Computed values

Formula	Space group	Case	Functional	Remark	Result
ordered PdGe₀.₂Si₀.₈	P4/mmm, no. 123	-	LDA	doubtful	density of states N(E) averaged over approximately E_F ± 0.2 eV 0.367 states/eV per atom
SrLaAg₂Bi₂	P3̄m1, no. 164	-	HSE06	-	density of states N(E) averaged over approximately E_F ± 0.2 eV 0.365 states/eV per atom; G_H 23.68 GPa; Young's modulus (Voigt–Reuss–Hill average) 60.41 GPa; elastic stiffness constant C11 92.99 GPa; elastic stiffness constant C12 34.05 GPa; elastic stiffness constant C13 31.74 GPa
TaO	Fm-3m	-	LDA	-	density of states N(E) averaged over approximately E_F ± 0.2 eV 0.629 states/eV per atom; ⟨v_F⟩ 8.289 10⁵ m/s
HfIn	P21/m	-	LDA	-	density of states N(E) averaged over approximately E_F ± 0.2 eV 0.828 states/eV per atom; ⟨v_F⟩ 3.968 10⁵ m/s
ZrRuPtZn	Pmmm, no. 47	-	r2SCAN+rVV10	-	density of states N(E) averaged over approximately E_F ± 0.2 eV 0.168 states/eV per atom; ⟨v_F⟩ 5.833 10⁵ m/s
YNiAl	P6̄2m, no. 189	-	LDA	-	density of states N(E) averaged over approximately E_F ± 0.2 eV 0.797 states/eV per atom
HfVW	P3m1, no. 156	-	r2SCAN	-	density of states N(E) averaged over approximately E_F ± 0.2 eV 1.043 states/eV per atom; ⟨v_F⟩ 3.041 10⁵ m/s; Drude plasma energy ħω_p averaged over directions 4.609 eV; basal-plane Drude plasma energy ħω_p 3.948 eV; free-carrier plasma energy in the c direction 5.705 eV; bulk resistivity × MFP, directional mean 9.154 10⁻¹⁶ Ω m²
ZrIrAgAl	F4̄3m, no. 216	-	HSE12s	-	density of states N(E) averaged over approximately E_F ± 0.2 eV 0.601 states/eV per atom; ⟨v_F⟩ 4.304 10⁵ m/s
TaGe	Cmcm	on the lattice of HfGe	PBEsol	-	density of states N(E) averaged over approximately E_F ± 0.2 eV 0.685 states/eV per atom; Drude plasma energy ħω_p averaged over directions 5.214 eV; bulk resistivity × MFP, directional mean 10.01 10⁻¹⁶ Ω m²
TiIrCo₂	P4/mmm, no. 123	same cell size and shape as TiIrPt₂	PBEsol	-	density of states N(E) averaged over approximately E_F ± 0.2 eV 1.247 states/eV per atom; ⟨v_F⟩ 2.410 10⁵ m/s; spin polarization around the Fermi energy -70.75 %; maximum site-projected spin moment 1.420 μB
BaMgAl₂Si	Imm2, no. 44	-	HSEsol+SOC	-	density of states N(E) averaged over approximately E_F ± 0.2 eV 0.207 states/eV per atom
HfNiP	P-6m2	-	PBEsol	-	density of states N(E) averaged over approximately E_F ± 0.2 eV 0.551 states/eV per atom; ⟨v_F⟩ 4.303 10⁵ m/s; Drude plasma energy ħω_p averaged over directions 4.696 eV; basal-plane Drude plasma energy ħω_p 4.538 eV; free-carrier plasma energy in the c direction 4.997 eV; bulk resistivity × MFP, directional mean 10.72 10⁻¹⁶ Ω m²
purple plague (AuAl2)	Fm-3m	-1.5% biaxial strain in the (111) plane	r2SCAN	-	density of states N(E) averaged over approximately E_F ± 0.2 eV 0.289 states/eV per atom; ⟨v_F⟩ 11.04 10⁵ m/s; strain-induced change in total energy 4.789 meV per atom; average in-plane normal stress (+ tensile, − compressive) -2.889 GPa
Sr₂CoO₃	Immm, no. 71	-	LDA	-	density of states N(E) averaged over approximately E_F ± 0.2 eV 0.776 states/eV per atom; spin polarization around the Fermi energy -84.90 %; maximum site-projected spin moment 1.308 μB
Cu₂Ni	Cmcm, no. 63	-	AM05	-	density of states N(E) averaged over approximately E_F ± 0.2 eV 0.467 states/eV per atom
TiZn2Sb	I-4m2	on the lattice of ZrZn2Sb	r2SCAN	-	density of states N(E) averaged over approximately E_F ± 0.2 eV 0.509 states/eV per atom; ⟨v_F⟩ 3.871 10⁵ m/s; Drude plasma energy ħω_p averaged over directions 3.625 eV; basal-plane Drude plasma energy ħω_p 3.921 eV; free-carrier plasma energy in the c direction 2.943 eV; bulk resistivity × MFP, directional mean 17.12 10⁻¹⁶ Ω m²